{"formula": "wurtzite AlN", "case": "Sn_Al defect, charge 0, spin 1/2, about Cs symmetry, nucleus: Al with 4 N at 1.89 to 1.90 Å, 5.24 Å from the atom with the most spin, mean of 2 alike", "xc": "r2SCAN on HSE06 geometries", "remark": "this charge is never the stable one; the isotropic part lacks core polarization", "a_iso(²⁷Al) [MHz]": 11.4, "b(²⁷Al) = (A_∥ − A_iso)/2 [MHz]": 0.48}
{"formula": "sapphire (Al2O3)", "case": "Hf_Al–V_Al complex, charge -3, spin 1/2, about C1 symmetry, nucleus: Al with 6 O at 1.85 to 2.01 Å, 3.62 Å from the atom with the most spin", "xc": "r2SCAN on HSE06 geometries", "remark": "the isotropic part lacks core polarization", "a_iso(²⁷Al) [MHz]": 30.1, "b(²⁷Al) = (A_∥ − A_iso)/2 [MHz]": 1.53}